Computed values

crystal; symmetry; functional; heat of formation [eV/atom]
Dy2Au2In; P4/mbm, tetragonal; DFT (r2SCAN); -0.93
SrFeCr2O8; C2/m, monoclinic; r2SCAN+U; -2.05
RbPbTiCl6; P1, triclinic; r2SCAN+U+rVV10; -1.82
Ba3Ag; Cmcm; DFT (r2SCAN); -0.12
CaCu3Al2; Cmcm, orthorhombic; DFT (r2SCAN); -0.27
FeNi2Rh5; I4/mmm, tetragonal; DFT (r2SCAN); -0.03
Rb3CePu2Se6; C2/m; r2SCAN+rVV10; -1.89
Rb2Cu3ZnF12; R-3m; DFT (r2SCAN); -2.23